Calculated properties

rev-vdW-DF2 gives the dissociation of adsorbed (CH3)3CNH2 into adsorbed CH3C(CH2)(CH3)NH2 and H on NH-precovered Mo(110) (10.7 NH per nm²) (1.12 nm² cell) a transition-state C–H bond length for the bond being broken of 1.57 angstrom, an imaginary frequency of the transition state (magnitude, rigid slab) of 781 cm^-1, a transition-state net Bader charge of the adsorbate of -0.40 e and a ΔZPE‡ (forward) of -0.15 eV. HSE06 on r2SCAN geometries predicts that ZnO (P63mc) with P on 2.78% of the Zn sites (1.2×10²¹ cm⁻³) (periodic array of neutral dopants, at the undoped r2SCAN lattice, site symmetry m, no spin-orbit coupling) (remark: this method missed its lab check; another form is close in energy, and other methods may prefer it) has a c-axis optical effective mass of the undoped host at the same electron density in the rigid-band approximation of 0.435 m_0 and a conductivity effective mass perpendicular to c (pristine host, rigid-band model, same electron density) of 0.453 m_0. PBEsol on rescaled r2SCAN geometries gives C bound to the Ni vacancy in Ni1 Si2 (Fm-3m) (remark: not checked against measurements) a base-10 logarithm of the number of vacancies per host atom needed to bind half of the carbon atoms at 100 °C of -20.3, a base-10 logarithm of the number of vacancies per host atom needed to bind half of the carbon atoms at 400 °C of -11.3 and a base-10 logarithm of the number of vacancies per host atom needed to bind half of the carbon atoms at 800 °C of -7.1. r2SCAN-D4//ωB97X-D3(BJ) predicts that the gas-phase oxidative addition Rh(hfac)(CO) + N2H4 → Rh(hfac)(NH2)2(CO) (hfac: hexafluoroacetylacetonate) (remark: the same calculation in ωB97M-V missed its lab check on activation energies; spin-contaminated) has an enthalpy of activation at 298 K (singlet pathway, from separated reactants) of -29.8 kJ/mol. r2SCAN on r2SCAN+rVV10 geometries gives a free-standing (110)-cut membrane of rutile-structured TiO2 (P42/mnm) comprising 6 cationic layers (2×1 cell, bare, doped with 1 La for Ti and 1 F for O per 38 Å² cell, dopants in the outermost cation layer) (remark: the same calculation in r2SCAN+rVV10 missed its lab check) a segregation energy relative to the film center (negative if favorable) of -1.713 eV per La. PBE0-D3(BJ)/SMD//B3LYP-D4 gives Ge-Se bond breaking by H3PO4(aq) in GeSe modeled as a GeH2(OH)-SeGeH3 cluster (3 further explicit waters, etchant at 1 mol/L, direct path with no adduct) (remark: this method missed its lab check; the change with temperature is unreliable; rough, as its top isn't a saddle) a log₁₀(k_TST/s⁻¹) per bond (80 °C, [etchant] = 1 M) of -0.3 and a log₁₀(k_TST/s⁻¹) per bond (160 °C, [etchant] = 1 M) of 0.2. ωB97X-D3(BJ) gives gaseous Ni(CH3NC(CH2)NCH3)(Me-amd) (Me-amd: N,N'-dimethylacetamidinate) a permanent electric dipole moment (μ) of 2.37 D. r2SCAN meta-GGA gives a Zn atom (bonded to 4 O; 3.38 Å from the defect) at an O vacancy holding one H (charge +1; as H on metal; the missing O was bonded to 1 In and 2 Ga; nearest metals Ga at 1.7 Å, Ga at 2.2 Å, In at 2.3 Å, In at 3.0 Å and Zn at 3.4 Å) in amorphous In-Ga-Zn oxide (In:Ga:Zn = 2:1:1) (remark: such values missed their lab check; a learned potential made the glass) a ⁶⁷Zn quadrupolar coupling constant C_Q of 22.8 MHz and an electric-field-gradient (EFG) asymmetry η of 0.88. binary-encounter-Bethe (BEB) theory on G0W0 levels//ωB97X-D3(BJ) predicts that gaseous Mn(MeCp) (name: (methylcyclopentadienyl)manganese) (remark: not checked against measurements) has an electron-impact ionisation rate coefficient for Maxwellian electrons at kT = 2 eV of 1.4e-15 m³/s, an electron-impact ionisation rate coefficient for Maxwellian electrons at kT = 3 eV of 7.3e-15 m³/s, an electron-impact ionisation rate coefficient for Maxwellian electrons at kT = 5 eV of 3.5e-14 m³/s and an electron-impact ionisation rate coefficient for Maxwellian electrons at kT = 10 eV of 1.5e-13 m³/s. r2SCAN with semicore states predicts that an O atom (bonded to 3 Ga at 1.80 to 2.01 Å) (the higher in coupling of 2 such) in amorphous Ga-Zn oxide (Ga:Zn = 5:1) (defect-free, quenched sample 6) (remark: such values missed their lab check; a learned potential made the glass) has an oxygen-17 quadrupolar coupling C_Q of 5.78 MHz. PBEsol on r2SCAN geometries gives one impact of a neutral 25 eV Ar atom on free-standing single-layer graphene (incident along the normal, aimed at a point 0.1 Å from the middle of the widest gap between the top atoms, on a line that passes 1.32 Å from C at the top and 1.36 Å from C at the top, slab at 0 K, at the moment of the greatest force on the projectile) (remark: not checked against measurements; one trajectory, not a mean) a PE vs. resting slab + distant projectile of 13.65 eV. LAK on r2SCAN geometries gives an H atom (neighbours Zn at 1.69 Å (which has 3 O), Zn at 1.74 Å (3 O); nearest O at 2.42 and 2.66 Å) at an O vacancy holding one H (charge -1; as H on metal; the missing O was bonded to 1 Ga and 3 Zn; nearest metals Ga at 1.6 Å, Zn at 1.7 Å, Zn at 2.1 Å, Zn at 2.2 Å and Zn at 3.0 Å) in a-GaZnO (Ga:Zn = 1:5) (remark: such values missed their lab check, which had only other elements; a learned potential made the glass; it may ionize in a larger cell; metals trap two of the electrons, and in HSE06 such forms are almost never as stable as charge +1) a ²H C_Q of 0.052 MHz and an electric-field-gradient (EFG) asymmetry η of 0.23.